{"compound": "Ba2YInAg2S2Se4", "space_group": "C2/m", "method": "MACE-MPA-0 (machine-learned potential)", "V/N [Å3/atom]": 26.4}
{"compound": "TiV2Se6", "system": "2D form", "method": "WC", "E_vac − E_F [eV]": 5.35}